Calculated properties

Calculations on the (100) tetragonal SrCaAg surface [No. 107] (t_film = 3.8 Å) with PBEsol yield a surface energy γ of 0.65 J/m2. With MACE-MPA-0+D3(BJ) (machine-learned potential), we obtain for the (100) orthorhombic ordered Sn0.5Ge0.5O2 surface [No. 47] (t_film = 7.6 Å) a surface energy γ of 1.93 J/m2. With r²SCAN, we obtain for the (001) orthorhombic HfCoAl2 surface [No. 63] (t_film = 13.2 Å) a surface energy γ of 2.16 J/m2. Calculations on the (010) orthorhombic Ag4CuIn surface [No. 38] (t_film = 4.4 Å) with r²SCAN yield a surface energy γ of 0.96 J/m2. Calculations on the (110) orthorhombic Ba2AuCu surface [No. 38] (t_film = 9.7 Å) with HSE06 (remark: doubtful: it includes the strain energy of another functional's geometry) yield a surface energy γ of 0.42 J/m2. With HSE06, we obtain for the (11-20) monoclinic BeZnS2 surface [No. 8] (t_film = 5.4 Å) a surface energy γ of 0.49 J/m2. Calculations on the (001) monoclinic ordered Cd0.5Zn0.5GeO3 surface [No. 15] (t_film = 5.3 Å) with SevenNet-0 (machine-learned potential) yield a surface energy γ of 1.20 J/m2. With HSEsol, we obtain for the (110) cubic MgZrZn2 surface [No. 225] (t_film = 20.7 Å) (remark: doubtful: it includes the strain energy of another functional's geometry) a surface energy γ of 1.37 J/m2. Calculations on the (110) surface of TaPtCuZn [F-43m] (13.0 Å film) with r²SCAN yield a surface energy γ of 1.99 J/m2. Calculations on the (010) monoclinic Rb4Au2O surface [No. 12] (t_film = 6.5 Å) with PBEsol yield a surface energy γ of 0.17 J/m2. Calculations on the (100) orthorhombic NaIO3 surface [No. 62] (t_film = 9.6 Å) with MACE-MPA-0 (machine-learned potential) yield a surface energy γ of 0.35 J/m2. With r²SCAN, we obtain for the (101) surface of V3B2 [P4/mbm] (9.2 Å film) a surface energy γ of 4.05 J/m2. With r²SCAN, we obtain for the (100) surface of PtNi3Al4 [I4/mmm] (4.1 Å film) a surface energy γ of 1.68 J/m2. With PBEsol, we obtain for the (100) tetragonal YZn2Ga2 surface [No. 129] (t_film = 8.1 Å) a surface energy γ of 1.30 J/m2. With LDA, we obtain for the (100) surface of ferruccite (NaBF4) [Cmcm] (10.2 Å film) (remark: doubtful: it includes the strain energy of another functional's geometry) a surface energy γ of 0.19 J/m2. With PET-MAD-S 1.6 (machine-learned potential), we obtain for the (110) monoclinic Zr3Se4 surface [No. 12] (t_film = 10.4 Å) a surface energy γ of 0.77 J/m2. With PBEsol, we obtain for the (10-10) surface of TaMo2N3 [P-31m] (12.9 Å film) a surface energy γ of 2.79 J/m2. Calculations on the (100) surface of CrTiCN [P4mm] (10.3 Å film) with SevenNet-l3i5 (machine-learned potential) yield a surface energy γ of 2.32 J/m2. With r²SCAN, we obtain for the (11-20) rhombohedral Sr2CuSi surface [No. 160] (t_film = 10.4 Å) a surface energy γ of 0.71 J/m2. Calculations on the (10-11) rhombohedral Sc4HfAl2 surface [No. 166] (t_film = 4.1 Å) with r2SCAN+SOC (remark: doubtful: it includes the strain energy of another functional's geometry) yield a surface energy γ of 1.58 J/m2. With WC, we obtain for the (010) monoclinic ScNbO4 surface [No. 15] (t_film = 15.7 Å) (remark: doubtful: it includes the strain energy of another functional's geometry) a surface energy γ of 1.25 J/m2. Calculations on the (11-20) trigonal PbVAsO6 surface [No. 149] (t_film = 5.0 Å) with r2SCAN+rVV10 yield a surface energy γ of 0.43 J/m2. With HISS+SOC, we obtain for the (110) cubic Cs2TiF6 surface [No. 225] (t_film = 6.4 Å) (remark: doubtful: it includes the strain energy of another functional's geometry) a surface energy γ of 0.12 J/m2. Calculations on the (010) surface of LaCo2Ga5 [Immm] (17.1 Å film) with r²SCAN yield a surface energy γ of 1.36 J/m2. With r²SCAN, we obtain for the (111) surface of Y6Al2N [Fm-3m] (16.4 Å film) a surface energy γ of 1.10 J/m2. With SevenNet-0 (machine-learned potential), we obtain for the (110) tetragonal NiCuAl2 surface [No. 123] (t_film = 6.1 Å) a surface energy γ of 1.05 J/m2. Calculations on the (100) surface of SrPtGa3 [Cmcm] (9.4 Å film) with HSEsol (remark: doubtful: it includes the strain energy of another functional's geometry) yield a surface energy γ of 1.28 J/m2. Calculations on the (101) surface of Sc5Zn4Al [P4/mmm] (13.0 Å film) with PBEsol yield a surface energy γ of 1.68 J/m2. Calculations on the (110) monoclinic Bi2Si2O7 surface [No. 12] (t_film = 11.1 Å) with HSE06 yield a surface energy γ of 0.55 J/m2. With LDA, we obtain for the (0001) Ni3Ti-type TiPt3 surface (t_film = 15.7 Å) (remark: doubtful: it includes the strain energy of another functional's geometry) a surface energy γ of 2.28 J/m2. With WC, we obtain for the (100) orthorhombic AuAg2 surface [No. 71] (t_film = 8.5 Å) (remark: doubtful: it includes the strain energy of another functional's geometry) a surface energy γ of 1.20 J/m2. With HISS, we obtain for the (110) surface of YSc4Pd5 [P4/mmm] (9.4 Å film) (remark: doubtful: it includes the strain energy of another functional's geometry) a surface energy γ of 1.19 J/m2.